Simulation summary

MoPd₅, (101̄0) slab, about 8 Å thick ({11-20} on the underlying hexagonal axes) by DFT (r2SCAN) => density of states within about 0.2 eV of the Fermi level 0.960 states/eV per atom
Ta₂W₃Mo₂, (101̄1) slab, about 11 Å thick (on the ordered crystal's own axes), with Nb for the outermost Ta by DFT (PBEsol) => density of states within about 0.2 eV of the Fermi level 0.740 states/eV per atom
ruthenium monoboride (RuB) (I4₁md), (110)-oriented surface, 9.0 Å film by DFT (PBEsol) => density of states within about 0.2 eV of the Fermi level 0.765 states/eV per atom
Sc2Cu2Zn (P4/mbm), (100) surface, 3.5 Å film by DFT (PBEsol) => density of states within about 0.2 eV of the Fermi level 0.833 states/eV per atom
Nb4AlGeC2 (P-6m2), (11-20) surface, 4.7 Å film by r2SCAN+D3(BJ)-ATM (remark: doubtful) => density of states within about 0.2 eV of the Fermi level 0.364 states/eV per atom
fluorite-type PtIn₂(311) surface, 7.7 Å film by N12 => density of states within about 0.2 eV of the Fermi level 0.510 states/eV per atom
Ru2Co3Al5 (P4/mmm), (110) surface, 8.2 Å film by DFT (r2SCAN) => density of states within about 0.2 eV of the Fermi level 0.660 states/eV per atom
Ru₂Co₃Ni(112̄0) surface (P3m1), 6.5 Å film by DFT (r2SCAN) => density of states within about 0.2 eV of the Fermi level 0.931 states/eV per atom, spin polarisation near the Fermi level -34.55 %, largest spin moment on one atom 2.076 μB
Hf2PtAu, (001) film, about 13 Å thick (on the ordered crystal's own axes) by hybrid DFT (HSE06) => density of states within about 0.2 eV of the Fermi level 0.369 states/eV per atom
Sc₄PtIn₃ (P4/mmm) by DFT (PBEsol) => density of states within about 0.2 eV of the Fermi level 0.794 states/eV per atom
NbAu₂Zn₃(101) surface (P4/mmm), 8.3 Å film by DFT (PBEsol) (remark: doubtful) => density of states within about 0.2 eV of the Fermi level 0.530 states/eV per atom
Au5Cu (Cmmm), (010) surface, 12.2 Å film by DFT (r2SCAN) (remark: doubtful) => density of states within about 0.2 eV of the Fermi level 0.241 states/eV per atom
Ag₇In₃(100) surface (C2/m), 7.3 Å film by WC => density of states within about 0.2 eV of the Fermi level 0.480 states/eV per atom
ZrPdIn₂(001) surface (Cmcm), 13.9 Å film by hybrid DFT (HSE06) => density of states within about 0.2 eV of the Fermi level 0.404 states/eV per atom
MgRuGa₂(010) surface (P2₁/c), 7.4 Å film by DFT (r2SCAN) => density of states within about 0.2 eV of the Fermi level 0.430 states/eV per atom
MnFeCoPd (P4mm) by hybrid DFT (HSE06) => density of states within about 0.2 eV of the Fermi level 0.363 states/eV per atom, spin polarisation near the Fermi level -50.29 %, largest spin moment on one atom 3.854 μB
MoAl(100) surface (P4/nmm), 6.4 Å film by DFT (PBEsol) => density of states within about 0.2 eV of the Fermi level 0.879 states/eV per atom
MoCoNi₂(001) surface (Cmcm), 8.3 Å film by DFT (r2SCAN) => density of states within about 0.2 eV of the Fermi level 0.829 states/eV per atom
Zr₄Ag(110) surface (I4/m), 5.0 Å film by DFT (LDA) => density of states within about 0.2 eV of the Fermi level 1.567 states/eV per atom
TaPd (P4/nmm), (110) surface, 4.6 Å film by r2SCAN+SOC => density of states within about 0.2 eV of the Fermi level 1.086 states/eV per atom
CaPt3P (I4mm), (100) surface, 4.0 Å film by r2SCAN+SOC => density of states within about 0.2 eV of the Fermi level 0.462 states/eV per atom
TiAlN2 (R-3m), (11-20) surface, 8.7 Å film by TM => density of states within about 0.2 eV of the Fermi level 0.442 states/eV per atom
Hf₂MnRh, (110) slab, about 9 Å thick, with Fe for the outermost Mn by hybrid DFT (HSE06) => density of states within about 0.2 eV of the Fermi level 0.302 states/eV per atom, spin polarisation near the Fermi level -4.64 %, largest spin moment on one atom 2.165 μB
VNi(110) surface (P4/mmm), 10.6 Å film by DFT (r2SCAN) => density of states within about 0.2 eV of the Fermi level 1.127 states/eV per atom